DFT results

D022 Ni<sub>3</sub>Mo
functional: DFT-PBE
volumetric mass density: 9.48 g/cm³
ΔE vs. competing phases: 27 meV atom⁻¹
atomization energy per atom: 5.22 eV/atom
electronic DOS g(E<sub>F</sub>): 0.83 per eV per atom

rubidium sodium ruthenium oxide RbNaRuO<sub>3</sub> in Cmcm
functional: DFT-r2SCAN
volumetric mass density: 4.64 g/cm³
ΔE vs. competing phases: 92 meV atom⁻¹
atomization energy per atom: 4.15 eV/atom